Simulation summary

F on O's site next to Sr on Hf's site in HfO2 in Pca21 (charge 0, spin 1/2, on the O site with 3 Hf at a mean 2.10 Å, about C1 symmetry, nucleus: Hf with 7 O at 2.01 to 2.33 Å, 2.08 Å from the atom with the most spin) was studied in PBEsol on HSE06 geometries (remark: this charge is never the stable one; the electron may be partly the host's own; the isotropic part lacks core polarization), where its ¹⁷⁷Hf isotropic hyperfine parameter a_iso equals -17.0 MHz and its ¹⁷⁷Hf anisotropic hyperfine parameter b (A∥ = a + 2b) equals -0.73 MHz.